Computed values

the transition state in the aqueous oxidation of the Ge-Ge bond of Ge(GeH3)3-GeH3 (a cluster model of germanium) by H2SO5 (3 further explicit waters, etchant at 1 mol/L, its parts already together, one-step oxidation; at this point: 2 Ge-O bonds form, Ge-Ge breaks, O-O breaks and 2 H transfers) was studied in ωB97M-V/SMD//B3LYP-D4 (remark: probably too high, as this functional overestimates saddles with a long O-O bond), where its Ge-Ge Wiberg bond order (bond to the leaving group) equals 0.80, its intrinsic atomic orbital charge on the central Ge equals -0.10 e, its intrinsic atomic orbital charge on the leaving Ge equals 0.38 e and its Ge-O Wiberg bond order (forming bond) equals 0.14.
Within RPBE//rev-vdW-DF2, the reaction Hf(CH3O)(MeCp)2(CH3)* + H* → Hf(MeCp)2(CH3)* + CH3OH* on Si-terminated HfSi(210) (axes b < c < a) is found to have an activation barrier from the separately adsorbed reactants of 1.58 eV.